Simulation summary

Sn2Zn (I4/mcm) / r2SCAN+rVV10 / net magnetic moment: 0.00 μB per atom
CaAl9HfO18B (P6_3/m), temperature: 300 / HSE06 / lattice thermal conductivity in its best direction at 300 K by the Boltzmann equation in HSE06: 7.45 W/(m K) / mean lattice thermal conductivity with one isotope of each element at 300 K by the Boltzmann equation in HSE06: 5.62 W/(m K) / share of the heat-carrying phonons' scattering that is by four-phonon collisions at 300 K by the Boltzmann equation in HSE06: 3.7 % / free path beyond which half of the heat is carried at 300 K by the Boltzmann equation in HSE06: 26.7 nm / lattice thermal conductivity along a at 300 K by the Boltzmann equation in HSE06: 4.57 W/(m K) / lattice thermal conductivity along b at 300 K by the Boltzmann equation in HSE06: 4.57 W/(m K)